DFT results

Compound; System; Method; Remark; Electron affinity from the bulk CBM, averaged over both surfaces [eV]
free-standing (010) slab of polar orthorhombic (Pca21) Hf0.5Zr0.5O2 with 6 cation layers; P ∥ c, alt. Hf/Zr planes, O swapped for NH on both sides, 2 per side per 27 Å²; one-shot HSE06 on r2SCAN+rVV10 orbitals and geometries; "not checked against measurements; sensitive to the arrangement of H; the k-mesh can miss a band edge"; 1.17
a free-standing (110) film of 8 cation layers cut from polar orthorhombic (Pca21) HfO2; polar axis c, with 4 H2O taken up on each face per 36 Å² cell; one-shot HSE06 on r2SCAN+rVV10 orbitals and geometries; "not checked against measurements; some molecules are loosely bound and turn easily; sensitive to the arrangement of H; the k-mesh can miss a band edge"; 1.24
free-standing (100) slab of polar orthorhombic (Pca21) ZrO2 with 8 cation layers; polar axis along c, clean surfaces; one-shot HSE06 on r2SCAN+rVV10 orbitals and geometries; "not checked against measurements; the k-mesh can miss a band edge"; 2.93